DFT results

According to SevenNet-l3i5 (machine-learned potential), MoAu2Cu in P4mm, no. 99 has an energy of formation of 0.19 eV/atom.
At the PET-MAD-S 1.6 (machine-learned potential) level, Mg3HgZn4Te8 in P3m1, no. 156 shows an energy of formation of -0.71 eV/atom.
At the DFT-PBEsol level, FrTlIBr in P2/m, no. 10 shows an energy of formation of -1.23 eV/atom.
According to PET-OMat-S+D3(BJ) (machine-learned potential), InSe3 in P1, no. 1 has an energy of formation of -0.25 eV/atom.
At the DFT (LDA) level, MgP2 in Pna21 shows an energy of formation of -0.37 eV/atom.
According to DFT (LDA), zircon-type YVO4 has an energy of formation of -3.44 eV/atom.
At the DFT-r2SCAN level, Rh4Ni2AlIn5 in I4/mmm, no. 139 shows an energy of formation of -0.45 eV/atom.
At the DFT-PBEsol level, Rb2AcLaSe4 in P2/m, no. 10 shows an energy of formation of -1.78 eV/atom.
At the DFT-PBEsol level, Zr6Ti4CuAg in I4/mmm, no. 139 shows an energy of formation of -0.01 eV/atom.
According to DFT-r2SCAN, AgInSb in P4/nmm, no. 129 has an energy of formation of 0.07 eV/atom.
According to DFT-r2SCAN, ScGa2AlN4 in P2/m, no. 10 has an energy of formation of -0.96 eV/atom.
According to r2SCAN+rVV10, Hf3ScP4 in P3m1, no. 156 has an energy of formation of -1.52 eV/atom.
According to AM05, LaSF in P-6m2 has an energy of formation of -3.08 eV/atom.
According to DFT-r2SCAN, MgNiP in P-6m2, no. 187 has an energy of formation of -0.62 eV/atom.
According to DFT-HSE06, HfTaAl in Ima2, no. 46 has an energy of formation of -0.27 eV/atom.
According to DFT-PBEsol, Hg4Zn3Se2Te5 in R3m, no. 160 has an energy of formation of -0.26 eV/atom.
At the RPA@r2SCAN level, RhPt in Pmmn, no. 59 shows an energy of formation of -0.02 eV/atom.
According to DFT-HSE06, Mg6InAl in P4/mmm, no. 123 (remark: doubtful: it includes the strain energy of another functional's geometry) has an energy of formation of -0.04 eV/atom.
According to DFT (LDA), Pb3Zr2TiO9 in P3m1, no. 156 (remark: doubtful: it includes the strain energy of another functional's geometry) has an energy of formation of -2.79 eV/atom.
At the SCAN+rVV10 level, Ga5As4P in Imm2, no. 44 shows an energy of formation of -0.38 eV/atom.
At the PBEsol+D3(BJ) level, Mg2ZnO3 in Cc, no. 9 (remark: doubtful: it includes the strain energy of another functional's geometry) shows an energy of formation of -2.29 eV/atom.
At the MACE-MPA-0 (machine-learned potential) level, Y2PdSn3 in Cm, no. 8 shows an energy of formation of -0.70 eV/atom.
At the RPA@r2SCAN level, AuS2Br in C2221, no. 20 shows an energy of formation of -0.09 eV/atom.
At the SevenNet-l3i5 (machine-learned potential) level, Ca2Rh3As in R-3m, no. 166 shows an energy of formation of -0.65 eV/atom.